1. interstitial O at the NiAl(110)/Ta-terminated WC-type TaN(0001) interface, most favorable segregation site, 1 solute per 1.51 nm², supercell with 13:20 surface cells, rotation angle 16.1°, in-plane strains in TaN of 1.5% and -0.6%: r2SCAN (remark: an idealized interface, with no sites tried inside the TaN) shortest O-Al distance from the solute 1.85 Å, shortest O-Ta distance from the solute 2.06 Å, shortest O-Ni distance from the solute 2.08 Å, Bader charge of the O solute -1.48 e, Voronoi volume of the O solute 9.8 Å³